beta-trisilicon tetranitride [No. 176], Al-for-Si substitution adjacent to a H interstitial defect (Al_Si–Hᵢ), -1 charge state, S = 1/2, symmetry close to Cs / PBEsol on HSE06 geometries (remark: this charge is never the stable one) / spin population summed over all Al atoms 0.00 electrons / spin population summed over all H atoms 0.75 electrons / spin population summed over all N atoms 0.24 electrons / spin population summed over all Si atoms 0.01 electrons
dissociation of RhBr₄ into RhBr₃ and Br in the gas phase / r2SCAN-D4//ωB97X-D3(BJ) (remark: not checked against measurements; a ground state's spin is unsure) / D_0 2.13 eV
quartz (silicon dioxide) [No. 154], vacancy on the O sublattice (V_O), charge +1, spin 1/2, about C1 symmetry, nucleus: O with 2 Si at 1.61 to 1.62 Å, 1.62 Å from the atom with the most spin, the 2nd highest in isotropic coupling's size of 3 such / r2SCAN on HSE06 geometries (remark: this charge is never the stable one; in a test radical the isotropic part was over 25% off the all-electron value) / isotropic ¹⁷O HFCC -91.4 MHz / A_dip(¹⁷O) (A∥ = A_iso + 2A_dip) -7.28 MHz
amorphous indium gallium zinc oxide with an atomic ratio of In:Ga:Zn = 1:3:2, O atom (neighbours Ga at 1.90 Å (which has 4 O), Ga at 2.04 Å (5 O), Zn at 2.05 Å (4 O); 2.38 Å from the defect) at an O vacancy (charge +2; the missing O was bonded to 2 In, 1 Ga and 1 Zn; nearest metals In at 2.1 Å, Ga at 2.2 Å, Zn at 2.5 Å, Zn at 3.6 Å and In at 3.6 Å), 1 eV broadening applied, energy calibrant: measured ZnO peak / r2SCAN with a full core hole (remark: such values missed their lab check; a learned potential made the glass) / photon energy at which the O K-edge absorption cross section first reaches 0.25 Mb 531.83 eV / intensity-weighted mean energy of the O K-edge absorption (528–548 eV) 538.17 eV / O K-edge NEXAFS peak position (1st of 2) 533.8 eV / O K-edge absorption peak energy (2nd of 2 peaks) 536.2 eV
gas-phase dissociation GaMe(NEt2)⁻ → Ga(NEt2) + CH3⁻ / ωB97M-V//ωB97X-D3(BJ) (remark: not checked against measurements) / ΔE_diss(0 K) 2.31 eV
unsupported 8-cation-layer HfO₂ (112) slab cleaved from the tetragonal P42/nmc phase, hkl for a 3.6 × 3.6 × 5.2 Å cell, surface substitution of 1 × (2 N for 3 O) per 36 Å² cell per side / one-shot HSE06 on r2SCAN+rVV10 orbitals and geometries (remark: not checked against measurements) / ΔE_bulk of the parent phase relative to the m-phase (P21/c) 155.5 meV per cation
wurtzite beryllia [No. 186], beryllium–oxygen divacancy (V_Be–V_O), lowest formation energy configuration for each q / r2SCAN (remark: not checked against measurements) / lowest principal value of the elastic dipole tensor for q = -1, E_F = E_VBM (positive = expansive) -0.9 eV / elastic dipole P_mid (intermediate eigenvalue, positive for outward expansion of the crystal), charge -1, E_F = VBM 5.8 eV / maximum eigenvalue of the elastic dipole tensor P_ij for q = -1 and E_F = E_VBM (positive = expansive) 6.1 eV
bare (110)-oriented tungsten surface, ordered monolayer of the carboxylic acid C12H24O2 (R-COOH → RCOO* + ½ H2, R = undecyl) / optB88-vdW on rev-vdW-DF2 geometries (remark: this kind of calculation missed its lab check; at one density or more, a carboxylate has bent over, and binds through its carbon too) / grafting density giving the lowest per-molecule energy (of 3.54, 4.04 and 4.72) 3.54 molecules/nm²
rutile TiO2 with 2 Sc for Ti and 1 O vacancy in 8 formula units, lowest arrangement found, (110) film clamped to the lattice of SnO2, space group Cm / DD-PBE0 on r2SCAN+rVV10 geometries (remark: not checked against measurements; for one orientation of the dopants) / computed energy band gap 3.71 eV
vacancy–substitutional complex V_Te–Ta_Mo in a freestanding 2H-MoTe₂ sheet / HSE06 (remark: not checked against measurements) / formation energy when neutral (from bcc Ta, bcc Mo and solid Te) 2.17 eV
oxygen interstitial defect in amorphous In-Ga-Zn oxide of metal composition In:Ga:Zn = 1:1:2, local structure when q = 0: peroxide unit, O–Zn/O–In = 2.01/2.17 Å for one O and 1.97/2.29 Å for the other / r2SCAN (remark: a learned potential made the glass; not checked against measurements, and a related check on crystals missed; a single hole may be bound too weakly; one site in one model; includes a lasting rearrangement of the glass) / charge-state transition level (0/-) under the CBM 0.68 eV / charge-state transition level (-/2-) under the CBM 0.88 eV / charge-state transition level (0/-) referenced to the VBM 0.67 eV / charge-state transition level (-/2-) referenced to the VBM 0.47 eV
intermediate of the gas-phase reaction Hf(CH3O)3Cp + HOSiH2OSiH2OH → Hf(OSiH2OSiH2OH)(CH3O)3 + CpH, singlet, whose only reacting bonds are the old H-O and the new Hf-O and the new H-C; path: direct proton transfer from the second OH; second reactant: a molecular model of a pair of neighbouring silanols; surface modeled: silica / ωB97X-D3(BJ) / hafnium–carbon distance for the bond that the reaction cleaves 3.02 Å / Hf–C Mayer BO (bond cleaved in the reaction) 0.26 / H-O distance (shorter bond that the reaction breaks) 0.98 Å / H-O Mayer bond order (shorter bond that the reaction breaks) 0.87 / H-O distance (longer bond that the reaction breaks) 2.54 Å / H-O Mayer bond order (longer bond that the reaction breaks) 0.00
barium–tantalum neutral-atom pair in isolation, lowest electronic state found, head-on collision, vs. center-of-mass energy / scalar-relativistic PBE0 (remark: not checked against measurements) / minimum internuclear distance at a collision energy of 300 eV 1.010 Å / minimum internuclear distance at a collision energy of 1000 eV 0.754 Å / minimum internuclear distance at a collision energy of 3000 eV 0.556 Å
nickel monoaluminide [No. 221], compressed along the [110] axis, cell otherwise free to relax / r2SCAN / lateral strain normal to both the load axis and [001] at 12% axial compression -2.7 % / lateral strain normal to both the load axis and [001] at 14% axial compression -2.8 %
a (111) superlattice of perovskite SrTiO3 and CaZrO3, 1 and 1 cation planes in turn, stress-free, space group Pc, pseudocubic axes a ≤ b ≤ c / PBEsol on r2SCAN+rVV10 geometries (remark: not checked against measurements) / a-axis Born effective charge averaged over the Sr atoms 2.44 e / mean Sr BEC along b 2.50 e / mean cc component of the Born effective charge tensor of Sr 2.50 e / a-axis Born effective charge averaged over the Ca atoms 2.43 e / mean Ca BEC along b 2.47 e / mean cc component of the Born effective charge tensor of Ca 2.47 e
Si₃₂C₁₆O₄₈H₃₂ model of organosilicate glass (SiCOH) in which one bridge in four is CH₂, reaction Si-C + H2 → Si-H + H-C of one molecule with one Si-C bond, one bond chosen for product stability, 1.87 Å long, coordination 2 O + 2 C at the attacked Si and 2 H + 2 Si at the leaving C, angles to the bond at that C 107°, 111°, 116° / r2SCAN on r2SCAN+rVV10 geometries (remark: barely checked against measurements; the glass is a bond-switching model; other bonds change too; probably about 0.2 eV too low, to judge by coupled cluster on molecules) / E(TS) − E(free molecule) − E(empty glass) 2.84 eV / ΔE‡ relative to the molecule's lowest minimum beside the bond 2.88 eV
the gas-phase reaction BMe2(NEtMe) → BMe(NEtMe) + Me / ωB97M-V//PBE0-D3(BJ) (remark: not checked against measurements) / bond dissociation enthalpy, ΔH_298 434.1 kJ/mol / free energy change ΔG for the reaction at 298 K, 1 bar 383 kJ/mol / free energy change ΔG for the reaction at 500 K, 1 bar 348 kJ/mol / free energy change ΔG for the reaction at 700 K, 1 bar 313 kJ/mol
gas-phase fragmentation of the CoH₂Cl⁻ anion to CoH₂⁻ and atomic chlorine / ωB97M-V//ωB97X-D3(BJ) (remark: not checked against measurements; unsure, as CCSD(T) disagrees) / ΔE_diss(0 K) 4.24 eV
V_O + S near the interface of a-Al₂O₃ on a-InGaZnO₄, 0.4 Å into the a-Al₂O₃ from interface 2 / HISS (remark: one site in one model; a metastable level in HSE06; the defect moves or rebonds away from this site; includes a wider rearrangement of the stack; the same calculation in HSE06 missed its lab check) / trap energy E_T − E_V for the +3/+2 transition, with respect to the a-InGaZnO₄ valence band 1.10 eV
amorphous Al₂O₃ surface with an OH density of 7.2 nm⁻², reaction O-H* + SiMe2(nBu)(NMe2) → O-SiMe2(nBu)* + HNMe2 (SiMe2(nBu)(NMe2) = butyl(dimethylamino)dimethylsilane), lateral cell area: 2.22 nm² / ωB97M-V//r2SCAN+rVV10 (remark: r2SCAN+rVV10 missed its lab check on barriers; a lower path may exist; one patch of a glass that a learned potential made; the slab has a lower form) / activation energy E_a referenced to the adsorbed state 1.11 eV / transition-state energy referenced to the reactants at infinite separation -0.46 eV
elemental silver [No. 225], freestanding (111) thin film (t = 2.37 nm), number of atomic layers: 10, T: 300 K, transport axis: [12̄1] / PBEsol on rescaled r2SCAN geometries (remark: not checked against measurements) / width-normalized ballistic conductance 25.9 G₀/nm / specific ballistic conductance G_b/A 0.857 ×10¹⁵ S/m² / Sharvin conductance per unit area relative to the bulk value 0.968 / bulk-normalized conductivity (CRTA, same τ as bulk) 0.945
molybdenum–palladium neutral-atom pair in isolation, zero of energy at infinitely separated atoms, lowest electronic state obtained / scalar-relativistic r2SCAN (remark: not checked against measurements) / interaction energy at a separation of 0.7 Å 938.0 eV / interaction energy at a separation of 0.8 Å 546.6 eV / interaction energy at a separation of 0.9 Å 321.4 eV / interaction energy at a separation of 1 Å 193.5 eV / interaction energy at a separation of 1.1 Å 118.9 eV / interaction energy at a separation of 1.2 Å 73.52 eV
bare (0001)-oriented cobalt surface, Cl atom (in Cl3Hf; bonded to Hf, and to Co of the surface) of the adsorbed product of the step HfCl4 → HfCl3* + Cl*, surface coverage 1.19 nm⁻² / r2SCAN+rVV10 (remark: the product may have lower forms) / Cl-Hf bond distance 2.38 Å / Cl–Co(surf) bond length 2.62 Å / height h above the top non-H atom of the adsorbate-free slab 2.8 Å
NH(ads) on Ti₅Si₃(0001), mixed Si–Ti termination, simulation cell of 1.44 nm² in the surface plane / r2SCAN+rVV10//rev-vdW-DF2 (remark: not checked against measurements; run without spin, with rev-vdW-DF2's change with spin added; the program warned about an electronic state) / mean energy of formation per adsorbate from NH₃(g) and H₂(g) at 0.7 per nm² -2.10 eV / mean energy of formation per adsorbate from NH₃(g) and H₂(g) at 2.8 per nm² -1.68 eV